Simulation summary

F6PbTi [No. 225] by PET-MAD-S 1.6 (machine-learned potential) => formation energy -3.29 eV/atom